Simulation summary

Crystal, Case, Theory, Remark, Segregation energy from a substitutional site in bulk RuAl (negative if bound) [eV]
Ni_Al substitutional defect at the Σ7 (321)[1̄11] symmetric tilt GB in RuAl (CsCl type), "segregation site: most open Al, boundary area per solute atom = 1.00 nm²", r2SCAN, not checked against measurements, 0.09